CuAlTeS (I212121) / DFT (r2SCAN) / quadrupole coupling size (S) 10.0 MHz / highest NQR line (S) 5.16 MHz